DFT results

With HSE06, we obtain for a neutral native Al interstitial in AlInLa₁₄ (P4/mmm, #123) (pure-element reservoirs, 32-atom supercell) (remark: doubtful: it includes the strain energy of another functional's geometry) a ΔEf of -0.60 eV. With HSE12s, we obtain for Ir substituting for Nb in InNbO4 (P2/c) (1 in 4) a calculated width of the largest electronic gap close to EF of 1.713 eV, a calculated gap between the highest occupied and lowest unoccupied levels of 1.713 eV, a net spin magnetisation per cell of 2 μB and a largest on-site spin moment of 1.211 μB. Calculations on the (10-10) surface of MgSc3In2 (P-3m1) (8.6 Å film) with r2SCAN yield a surface energy per unit area of 1.25 J/m². Calculations on a neutral Si vacancy (site 1 of 4) in Ge5Si2 (Cm) (42-atom cell) with LDA yield a calculated gap between the highest occupied and lowest unoccupied levels of 0.000 eV. With BEEF-vdW, we obtain for Cu₂Ag (Fd3̄m, #227) a N(E) within ~0.4 eV of EF of 0.306 states/eV per atom. With AM05, we obtain for Zn substituting for Pd (12-fold site) in Pd5InSb (P4/mmm) (1 in 20) (remark: doubtful: it includes the strain energy of another functional's geometry) a substitution energy of 0.46 eV. With HSE06, we obtain for the (10-10) surface of TaCrN (P31m) (8.7 Å film) (remark: doubtful) a WF of 3.74 eV. With PBEsol, we obtain for substitutional Ti on the Mg site in normal spinel magnesium aluminium oxide (substitution level 1/8) a calculated width of the largest electronic gap close to EF of 5.161 eV and a calculated gap between the highest occupied and lowest unoccupied levels of 0.000 eV. With r2SCAN, we obtain for substitutional N on the O site (next to 1 Co) in CoTiSr₄O₈ (Cmmm, #65) (substitution level 1/16) a net spin magnetisation per cell of 3 μB and a largest on-site spin moment of 0.827 μB. Calculations on an AlNiYb(101̄0) slab (P6̄2m, #189) (11.4 Å thick) with HSE06 yield a calculated band-gap energy of 0.00 eV. With rMS-RPBEl, we obtain for Hf5Bi4 (I4/m) a N(E) within ~0.4 eV of EF of 0.910 states/eV per atom. With Stillinger-Weber (force field), we obtain for Zn₃Cd₂S₂Te₃ (Cm, #8) an average volume per atom of 26.7 A^3/atom. With r2SCAN, we obtain for AuAg₃La₆ (Amm2, #38) a transverse sound velocity vt of the polycrystalline aggregate of 1.544 km s⁻¹ and an elastic-constant Debye temperature TD of 166.3 K. With AM05, we obtain for Zn₃AuPd₂ (P4/mmm, #123) (remark: doubtful: it includes the strain energy of another functional's geometry) a heat of formation of -0.45 eV/atom. With DD-r²SCANH, we obtain for 6H hexagonal perovskite Ta₂SrBa₃O₉ a calculated width of the largest electronic gap close to EF of 6.790 eV and a calculated gap between the highest occupied and lowest unoccupied levels of 6.790 eV. With AM05, we obtain for the (100) surface of Ru3Ga2Al (Cmmm) (6.3 Å film) (remark: doubtful: it includes the strain energy of another functional's geometry) a surface energy per unit area of 2.25 J/m². With HSEsol, we obtain for Nb substituting for V in B2 VRu (Pm-3m) (1 in 16) a N(E) within ~0.4 eV of EF of 0.730 states/eV per atom. Calculations on substitutional Mg on the Ge site (6-fold site) in titanite-type CaGe₂O₅ (C2/c, #15) (substitution level 1/8) with DD-RSH-CAM yield a calculated gap between the highest occupied and lowest unoccupied levels of 5.228 eV, a net spin magnetisation per cell of 2 μB and a largest on-site spin moment of 0.829 μB. Calculations on a freestanding sheet of SnMn₂S₆ (C2/m, #12) (1 monolayer) with rVV10 yield a largest on-site spin moment of 2.879 μB. Calculations on substitutional Cl on the F site in NiCaF₆ (R3̄, #148) (substitution level 1/24) with PBEsol yield a substitution energy of 1.77 eV. With r2SCAN, we obtain for Bi₄CdSr₃K₄ (I4̄2m, #121) a calculated density of 4.410 g cm⁻³, a mean nearest-neighbor separation of 3.352 Å, an a of 7.809 Å, a c-axis lattice parameter of 16.89 Å, a mean bond length at the Sr site for 4-fold coordination of 3.339 Å and a mean bond length at the Cd site for 4-fold coordination of 3.173 Å. With PBEsol+DMFT, we obtain for a film, in (001) orientation, of VScSb (around 13 Å in thickness, indices relative to the ordered structure's axes, outermost Sc exchanged for Y) a largest long-lived d-shell local moment in the paramagnetic state of 0.979 μB, a largest instantaneous d-electron local moment of 2.206 μB and a m*/m_band of 1.514. With Hartree-Fock, we obtain for substitutional Se on the Bi site (site 1 of 2) in Bi₂Na₂KRb₃ (P3m1, #156) (substitution level 1/8) a net spin magnetisation per cell of 1 μB and a largest on-site spin moment of 0.365 μB. With EAM (force field), we obtain for a MoTa(110) slab (I4/mmm, #139) (14.4 Å thick) a surface energy per unit area of 2.50 J/m². With HSEsol, we obtain for Hf substituting for U in USi3 (Pm-3m) (25% Hf) a N(E) within ~0.4 eV of EF of 0.444 states/eV per atom. With LDA, we obtain for substitutional Ir on the Zn site in zinc monoselenide (ZnSe) (substitution level 1/16) (remark: doubtful: it includes the strain energy of another functional's geometry) a substitution energy of 4.32 eV. With PBEsol, we obtain for a VTiC(112̄0) slab (R3m, #160) (4.5 Å thick) a surface energy per unit area of 3.30 J/m². With LDA, we obtain for an AgLaSeTe(112̄0) slab (R3̄m, #166) (9.5 Å thick) a calculated lowest direct bandgap of 1.483 eV. Calculations on a neutral N interstitial in Cu5Si2S7 (C2) (28-atom cell, from the pure elements) with optB88-vdW (remark: doubtful: it includes the strain energy of another functional's geometry) yield a ΔEf of 2.00 eV. Calculations on an AlNi₅(010) slab (Pmmn, #59) (11.1 Å thick) with HSE06 (remark: doubtful) yield a WF of 4.18 eV. With r²SCAN+rVV10, we obtain for Sr6ZnBi2 (P31m) a N(E) within ~0.4 eV of EF of 0.675 states/eV per atom. Calculations on In₂Cd₃Rh₆Mn (Cmmm, #65) with r2SCAN yield a N(E) within ~0.4 eV of EF of 0.554 states/eV per atom, a spin polarization around the Fermi energy of 12.02 %, a largest on-site spin moment of 4.108 μB and an E_mix (ref. MnRh₆In₅ and MnRh₆Cd₅, both Cmmm) of -20.86 meV/atom.